* (11-2)-oriented Pd13Ge2 surface (space group P-1): RPBE specific surface energy 0.98 J m-2
* (2-15)-oriented PbHg7Zn8S16 surface (space group P1): r2SCAN specific surface energy 0.27 J m-2
* (010)-oriented Cu2GaTe3 surface (space group Cc): r²SCAN+rVV10 specific surface energy 0.57 J m-2
* (20-21)-oriented LiHg3 surface (space group P6_3/mmc): PBEsol specific surface energy 0.49 J m-2
* (210)-oriented ordered GaSb0.75As0.25 surface (space group P-43m): r²SCAN+rVV10 specific surface energy 0.87 J m-2
* (101)-oriented HgZnSn2Sb4 surface (space group I-4): r²SCAN+rVV10 specific surface energy 0.57 J m-2
* (001)-oriented CuGeAsTe surface (space group I2_12_12_1): r²SCAN+rVV10 specific surface energy 0.63 J m-2
* (001)-oriented FeCo5Ga2 surface (space group I4/mmm): r2SCAN specific surface energy 2.09 J m-2
* (22-1)-oriented Ba7MgMn4Fe4O24 surface (space group Cm): r2SCAN specific surface energy 0.88 J m-2
* (001)-oriented Mg2HgSe3 surface (space group I-4m2): r²SCAN+rVV10 (remark: may be polar) specific surface energy 1.46 J m-2
* NiAs-type AlAs (space group P63/mmc), (21-30) surface: r²SCAN+rVV10 specific surface energy 0.80 J m-2
* (0001)-oriented Hf2CSe MAX phase surface: r²SCAN+rVV10 specific surface energy 1.65 J m-2
* (011)-oriented La3AgN surface (space group Cmcm): r2SCAN specific surface energy 0.77 J m-2
* (001)-oriented Ti2V4O9 surface (space group C2/c): r²SCAN+U+rVV10 specific surface energy 1.75 J m-2
* TiSn7O16 (space group Immm), (010) surface: r2SCAN specific surface energy 1.17 J m-2
* (321)-oriented A15 Nb3Pt surface: PBEsol specific surface energy 2.72 J m-2
* (103)-oriented CdZnSn2As4 surface (space group I-4): r2SCAN specific surface energy 0.68 J m-2
* (010)-oriented LiCu3Ru2O6 surface (space group C2/m): r2SCAN specific surface energy 1.02 J m-2
* (011)-oriented CuCdGaS3 surface (space group C222_1): r2SCAN specific surface energy 0.50 J m-2
* (1-10)-oriented BaGa2GeS6 surface (space group P1): r2SCAN specific surface energy 0.51 J m-2
* Hg5TeS4 (space group I-4m2), (118) surface: r²SCAN+rVV10 specific surface energy 0.33 J m-2
* (001)-oriented LuU2O2Se3 surface (space group I4/mmm): r2SCAN specific surface energy 0.61 J m-2
* Hg27TeS26 (space group F-43m), (311) surface: r2SCAN specific surface energy 0.40 J m-2
* (101)-oriented defect chalcopyrite ZnAl2Se4 surface: r²SCAN+rVV10 (remark: may be polar) specific surface energy 0.66 J m-2
* (110)-oriented Pd4GeSb surface (space group Pnma): RPBE specific surface energy 0.72 J m-2
* (100)-oriented V6ReGa surface (space group Pm-3): r2SCAN specific surface energy 2.76 J m-2
* (311)-oriented ordered Hf0.5Ti0.5W2 surface (space group F-43m): PBEsol specific surface energy 3.20 J m-2
* WPt (space group P4/mmm), (101) surface: r2SCAN specific surface energy 2.40 J m-2
* (30-2)-oriented Sc2Zr3Ge4 surface (space group P2_1/c): PBEsol specific surface energy 1.69 J m-2
* (231)-oriented PdZn4 surface (space group I4/m): r2SCAN specific surface energy 1.09 J m-2
* (0001)-oriented Ba2BN2Br surface (space group R-3m): r²SCAN+rVV10 specific surface energy 0.55 J m-2
* (0001)-oriented ilmenite-type ZnTiO3 surface: r²SCAN+U specific surface energy 0.72 J m-2